Computed values

At the r²SCAN+rVV10 with HSE06 band edges level, P on Si's site in AgCuCdSiTe4 [I-4] (in the growth that favours it most) shows a formation energy in the +1 charge state with the Fermi level at the valence band maximum of 0.91 eV, a formation energy in the 0 charge state with the Fermi level at the valence band maximum of 1.49 eV and a formation energy in the -1 charge state with the Fermi level at the valence band maximum of 2.45 eV.
At the r²SCAN with HSE06 band edges level, a F(O) center in strontium lanthanum gallate [I4mm] (2a site at x = 0, y = 0, z = 0.81, growth conditions giving the lowest defect formation energy) (remark: further charges may be stable) shows a formation energy in the +1 charge state with the Fermi level at the valence band maximum of -2.57 eV and a formation energy in the 0 charge state with the Fermi level at the valence band maximum of 2.20 eV.
At the HSE06 hybrid DFT level, the (001) B-tantala surface [C2/c] (O-terminated, with O beneath, from the bulk band edges) shows an electron affinity of 4.3 eV. When Ta2O5 (phase not stated) is measured, the electron affinity is 3.3 eV.
At the r2SCAN meta-GGA level, the (10-10) V6C2N surface [P-31m] (terminated by half a layer of V2N, with V2C beneath) shows a half the trace of the surface stress tensor (tensile positive) of 0.5 N/m.